DFT results

crystal, symmetry, case, theory, remark, result
Mg2 Nb2 O7, C2/m, "(010) surface plane, 8.7 Å film", r²SCAN, -, surface energy γ 0.77 J/m^2
Ga4 Ge1 Sb2 Te1, I-42m, "substitutional P impurity at the Sb site, 1 in 10", LDA, -, theoretical HOMO-LUMO gap 0.024 eV
Pd1 Pt6 Sn1, P4/mmm, "substitutional Cd impurity at the Sn site, 1 in 4", optB86b-vdW, -, electronic density of states near the Fermi level (within about 0.4 eV) 1.051 states/eV per atom
As4 Cu4 Sr3, P-3m1, "substitutional Ba impurity at the Sr site (site 2 of 2), 1 in 9", LDA, -, electronic density of states near the Fermi level (within about 0.4 eV) 0.379 states/eV per atom
Mg2 Ti1 Zr2, I4/mmm, "(110) surface plane, 6.4 Å film", HSE, doubtful: it includes the strain energy of another functional's geometry, surface energy γ 1.47 J/m^2
Ga15 Ni1 Sb16, I-43m, -, GGA-PBEsol, "doubtful: the moment doesn't fit the electron count, so bands are partly filled on this k-mesh", largest local magnetic moment (spin contribution) 0.616 μB
Mg3La4Zn, P4/mmm, "neutral Zn vacancy, 32-atom cell", LDA, -, electronic density of states near the Fermi level (within about 0.4 eV) 1.022 states/eV per atom
L12 TiPd3, -, -, revTPSS, "doubtful: the average over energy may be far from the value at the Fermi level itself, and can even change the other way", electronic density of states near the Fermi level (within about 0.4 eV) 0.833 states/eV per atom